ordered Cd0.875Zn0.125Se0.625Te0.375 in Pm, As_Se (site 2 of 5), 1 out of 10 by r²SCAN (remark: doubtful) → net spin moment of the cell 0.336 μB, largest spin moment on one atom 0.121 μB
Ti2Mo3(11-20) slab in R-3m, t_film = 13.2 Å by BEEF-vdW → density of states within about 0.2 eV of the Fermi level 1.034 states/eV per atom
Sc2In3Ga3N8 in Cm, neutral In vacancy (site 2 of 3), 32-atom cell by PBEsol → calculated gap between filled and empty levels 0.215 eV
Mg3WN3 in Cmcm, (001) surface, 6.6 Å film by r²SCAN → density of states within about 0.2 eV of the Fermi level 0.236 states/eV per atom
MgHf2In3(100) slab in Cmmm, t_film = 8.3 Å by r2SCAN+SOC → density of states within about 0.2 eV of the Fermi level 0.570 states/eV per atom
YScInN3 in C2, neutral Sc_Y (site 2 of 2), 48-atom supercell, referenced to the pure elements by LDA (remark: doubtful: it includes the strain energy of another functional's geometry) → defect formation energy -0.07 eV
kotulskite (PdTe) in P63/mmc, Zr_Pd, 1 out of 16 by HSE06 → substitution energy -0.87 eV
MoP in Pnma by MACE-MPA-0 (machine-learned potential) → energy of formation -0.63 eV/atom
MgAs2O6 in P-31m by PBEsol → static permittivity 10.4
orthorhombic BeSiN2 in Pna21, Ag_Si, 1 out of 8 by HSE06 → substitution energy 10.71 eV
TaMoSe3Te in Pmm2, neutral V_Mo (next to 4 Se and 2 Te), 24-atom supercell, referenced to the pure elements by optB88-vdW (remark: doubtful: the cells may differ in a second way, such as a distortion that only some of them made, so their differences needn't come from the stated change) → defect formation energy 2.44 eV
Au3Ag4Sn2 in C2/m by PET-OMAD-S (machine-learned potential) → energy of formation -0.07 eV/atom
Mg2Sc2Pt3(11-20) slab in R-3m, t_film = 9.1 Å by PBEsol → calculated band gap 0.00 eV
LiIrBi2O6 in R3, neutral O_i, 30-atom supercell, referenced to the pure elements by r²SCAN → defect formation energy 1.15 eV
BaCuSbSe3 in P21/m by LDA (remark: doubtful) → hole mass (harmonic mean over directions) 1.290 m_e
ScHf4Zn5(110) slab in P4/mmm, t_film = 9.2 Å by r²SCAN → surface energy 1.82 J/m2